{"compound": "Li3CmSe3", "space_group": "R-3, no. 148", "method": "DFT-r2SCAN", "electron mass (in the ab plane) [m_e]": 15}
{"compound": "CrN2Sc", "space_group": "R-3m, no. 166", "method": "DFT-r2SCAN", "electron mass (in the ab plane) [m_e]": 2.5, "electron mass (along c) [m_e]": 1.8}
{"compound": "F9KO2Tc2", "space_group": "P2/c, no. 13", "method": "r²SCAN+rVV10", "electron mass (at 25° from [101]) [m_e]": 8.1, "electron mass (at 26° from [10−1]) [m_e]": 14, "electron mass (along b) [m_e]": 22}
{"compound": "CaO6Sr2W", "space_group": "Pmmn, no. 59", "method": "DFT-r2SCAN", "electron mass (along b) [m_e]": 0.98, "electron mass (along a) [m_e]": 1.1, "electron mass (along c) [m_e]": 1.4}